DFT results

Task: estimate the vdW-DF-cx result for MoPt2Zn (P4/mmm) (remark: without LO-TO splitting).
Answer: highest phonon wavenumber at q = 0 (without LO–TO splitting) 238 cm^-1

Q: What does SevenNet-l3i5 (machine-learned potential) give for SrAu2Al3 (P6/mmm) (remark: without LO-TO splitting)?
A: The highest phonon wavenumber at q = 0 (without LO–TO splitting) is 298 cm^-1.

Task: estimate the DFT (PBEsol) result for NbRhSi (F-43m) (remark: without LO-TO splitting).
Answer: highest phonon wavenumber at q = 0 (without LO–TO splitting) 294 cm^-1

Q: What does HSE06 hybrid DFT give for MgIn2ZrN4 (I-42m) (remark: without LO-TO splitting)?
A: The highest phonon wavenumber at q = 0 (without LO–TO splitting) is 705 cm^-1.